With r²SCAN, we obtain for a Ti atom (bonded to 1 C at 1.88 Å and 5 N at 2.10 to 2.44 Å; bonded to the added C; 0.3 Å outside the electrode's outer plane) at C on O's site (2.2 Å into the monoclinic HfO2(010) from the electrode's outer plane) in a stack of TiN(001)/m-HfO₂(010)/TiN(001) stack with 3.7 extra O atoms per nm² (remark: one small model of the interface) a Ti Bader charge (ground state) of 1.89 e.
Calculations on Ge_{Ti} in anatase TiO₂ in I4₁/amd (charge 0, atom: Ti with 6 O at 1.91 to 2.03 Å, 3.0 Å from the defect) with r²SCAN yield a net Bader charge on Ti in the ground state of 2.34 e and a Δq_Bader(Ti) relative to the pristine bulk of 0.00 e.
Calculations on a surface Ti atom (bonded to 8 Si, and to F of the adsorbate; level with the adsorbate-free surface's top heavy atom; one of 3 alike) beside intact adsorbed hexafluorobutadiene on bare (001) surface of C54-TiSi₂ (at a coverage of 0.64/nm²) with r²SCAN on r²SCAN+rVV10 geometries (remark: the thin slab distorts; the surface is metastable, as it has a lower form; at best metastable, as a reacted form is lower) yield a Ti Bader charge (ground state) of 1.30 e, a final-state Bader charge of Ti, including the core-hole charge of 0.90 e and a highest minus lowest initial-state Ti 2p3/2 core-level shift (CLS) among like atoms of 0.15 eV.
With r²SCAN, we obtain for Ti_{Ta} in Ta in Im3̄m a QTAIM atomic charge q(Ti) of 1.05 e, a local magnetic moment on Ti of 0.0 μB, a relaxation volume ΔV_rel of -0.9 Å^3 and a nearest Ti–Ta separation of 2.87 angstrom.
With r²SCAN on r²SCAN+rVV10 geometries, we obtain for a surface Ti atom (bonded to 5 N, and to Cl of the adsorbate; level with the adsorbate-free surface's top heavy atom; one of 4 alike) beside intact adsorbed MoCl5 on clean TiN(100) (at a coverage of 0.86/nm²) (remark: may be in another magnetic state; may include a change of magnetic state) a final-state Bader charge of Ti, including the core-hole charge of 1.45 e and a Ti atomic spin moment (core-hole state) of 1.95 μB.
With r²SCAN, we obtain for a Ti atom (bonded to 3 O at 1.88 to 2.54 Å and 4 N at 1.97 to 2.38 Å; 2.4 Å from the defect's centre; in the electrode's outer plane) at an N vacancy (in the electrode's outer plane) in a stack of monoclinic ZrO2(010) between TiN(001) electrodes with 5.5 more O per nm² (remark: one small model of the interface; includes a wider rearrangement of the stack; atoms move off their sites) a Ti Bader charge (ground state) of 2.07 e.
With r²SCAN on r²SCAN+rVV10 geometries, we obtain for a Ti atom (in C6H18N3Ti; bonded to 3 N, and to 2 Mo of the surface) of the adsorbed product of the step Ti(NMe2)4 → Ti(NMe2)3* + NMe2* on uncovered (110) face of molybdenum (at a coverage of 0.89/nm²) (remark: the product may have lower forms) a Ti Bader charge (ground state) of 1.62 e, a final-state Bader charge of Ti, including the core-hole charge of 1.21 e and a ΔN_Bader of the adsorbate (core-hole state minus ground state, overestimates charge transfer) of 1.22.
With r²SCAN on r²SCAN+rVV10 geometries, we obtain for a Ti atom (in C9H21O3Ti; bonded to 3 O, and to N of the surface) of the adsorbed product of the step N-H* + Ti(OiPr)4 → N-Ti(OiPr)3* + iPrOH on Si₃N₄(0001) (β phase, NH₂: 6.0 nm⁻², NH: 6.0 nm⁻²) (at a coverage of 0.67/nm²) (remark: the product may have lower forms) a Ti Bader charge (ground state) of 2.19 e.
Calculations on a Ti atom (in Cl2Ti; bonded to 2 Cl, and to 3 O of the surface) of the adsorbed product of the step O-H* + O-TiCl3* → (O)2TiCl2* + HCl (earlier: TiCl4 binds at O-H and loses Cl as HCl) on hydroxylated α-Al₂O₃(0001) termination with 15.3 μ-OH/nm² (at a coverage of 0.73/nm²) with r²SCAN on r²SCAN+rVV10 geometries (remark: the product may have lower forms; less sure, as electrons probably drifted into a level that the hole pulls down) yield a final-state Bader charge of Ti, including the core-hole charge of 1.93 e and a ΔN_Bader of the adsorbate (core-hole state minus ground state, overestimates charge transfer) of 0.75.
Calculations on one Ti atom on free-standing monolayer 1H-WSe2 with two neighbouring Se vacancies in the upper face (where it lands from below) with r²SCAN+rVV10 yield a Bader effective charge of Ti, positive for electron loss of 1.35 e, a Hirshfeld spin moment of Ti of 0.00 μB, a N↑ − N↓ of 0 μB, a closest Ti–Se distance of 2.31 angstrom and a closest Ti–W distance of 2.48 angstrom.
Calculations on Ti_Ge at the (111) intrinsic stacking fault in Ge in Fd3̄m (in the q = 0 charge state) with r²SCAN (VASP) yield a net atomic charge of Ti from Bader analysis, site nearest the fault plane of 1.3 e, a d_min(Ti–Ge) at the site closest to the fault plane of 2.518 angstrom, a Ti off-site displacement (site nearest the fault plane) of 0.01 angstrom, a net atomic charge of Ti from Bader analysis, far from the fault of 1.3 e, a minimum Ti–Ge distance far from the fault plane of 2.522 angstrom and an off-center displacement of Ti far from the fault of 0.00 angstrom.
With r²SCAN+rVV10, we obtain for lone titanium atom on a free-standing one-layer 1H-WS₂ membrane with one missing S atom in the top face (deposited from above, final relaxed position) a Bader effective charge of Ti, positive for electron loss of 1.16 e, a Hirshfeld spin moment of Ti of 0.00 μB, a N↑ − N↓ of 0 μB and a closest Ti–W distance of 2.62 angstrom.